Computed values

Formula, Case, Method, Remark, Result
a-InGaZnO (In:Ga:Zn = 1:1:4), "In atom (bonded to 6 O; to 5 O without the defect; 3.49 Å from the defect) at interstitial H (charge -1; as a hydroxyl; nearest metals Zn at 2.3 Å, Zn at 2.5 Å, Zn at 2.5 Å, Zn at 2.6 Å and Zn at 2.9 Å)", r2SCAN meta-GGA, "not checked against measurements; a learned potential made the glass; metals trap two of the electrons, and in HSE06 such forms are almost never as stable as charge +1; includes a lasting rearrangement of the glass; without the cell's charged background, about 0.2 eV higher per unit of positive charge; with the core hole its sign may differ", "In 1s binding energy shift without final-state effects, relative to the In average in the defect-free film -0.28 eV; In 1s binding energy shift in the initial-state approximation, relative to the same atom without the defect -0.36 eV"
the reaction Al(CH3)Cl* → Al(CH3)* + Cl* on Al-terminated D023-ZrAl3(110), -, r²SCAN+rVV10//rev-vdW-DF2, the same calculation in rev-vdW-DF2 missed its lab check, transition-state energy relative to the adsorbed reactant 0.16 eV
amorphous In-Ga-Zn oxide (In:Ga:Zn = 2:3:1), metal atom (of those within 4 Å) whose 1s level changes most at an O vacancy (charge +2), HSE06 on r²SCAN geometries, such values missed their lab check; a learned potential made the glass; some sites include a lasting rearrangement of the glass, magnitude of the strongest ⁷¹Ga NMR quadrupolar coupling C_Q among 18 such Ga sites 67.4 MHz; 1σ dispersion of the absolute quadrupole coupling constant C_Q of gallium-71 over 18 sites occupied by gallium 16.2 MHz
ferroelectric orthorhombic hafnium(IV) oxide, "oxygen-site nitrogen neighboring oxygen-site nitrogen, charge -1, spin 1/2, on the O site with 3 Hf at a mean 2.10 Å and the O site with 4 Hf at a mean 2.18 Å, about C1 symmetry, nucleus: Hf with 6 O at 2.02 to 2.24 Å and 1 N at 2.17 Å, 2.17 Å from the atom with the most spin", HSE06 hybrid DFT, this charge is never the stable one; the electron may be partly the host's own; the isotropic part lacks core polarization, ¹⁷⁷Hf A-tensor eigenvalue of smallest magnitude -17.6 MHz; ¹⁷⁷Hf principal hyperfine coupling constant (middle by magnitude) -18.8 MHz; principal component of A(¹⁷⁷Hf) with the largest absolute value -20.2 MHz